Calculated properties

Compound	Space group	Case	Theory	Computed bandgap [eV]	measured
Al3CuIrMo3	P3m1	-	sX-LDA	0.00	-
Mn4Pt4BiSb3	P-43m	-	r²SCAN	0.00	-
magnesium boron nitride	P6_3/m	at 3 GPa	HSE06	3.35	-
CdCu2O8V2Zn	C2/m	-	vdW-DF3-opt2	1.13	-
Bi2CaO6	P-31m	-	HSE06	2.76	-
ordered Ga0.5Al0.5N	Pmn2_1	-3% biaxial strain in the (001) plane	r²SCAN	3.54	-
AgCuGa2O4	P-6m2	at 4.5 GPa	RS-DDH	2.05	-
AsCoTe	Pmn2_1	-	HSE06	0.00	-
BeZnSeTe	Pmm2	-	rMS-RPBEl	1.69	-
bismuth oxide fluoride	R-3m	-	DD-r2SCANH	5.13	BiOF (P4/nmm): band gap 3.4 eV
Al2AsB4N5	R3	-	LDA	3.11	-
Ru2CoAl3	P-3m1	-	HSE06	0.00	-
CGaSc3	P6_3/mmc	on the lattice of Sc3GaO	HSE06	0.00	-
MnSe4V	P2/m	-	vdW-DF-cx	0.00	-
YAuS2	R-3m	-	r²SCAN	2.15	-
Al2BaCaIn2Te8	P422	-2% biaxial strain in the (001) plane	DD-PBE0+SOC	1.15	-